Calculated properties

Ba5V5O14 in P-3m1 by LDA (remark: doubtful: it includes the strain energy of another functional's geometry) => formation energy from the elements -3.14 eV per atom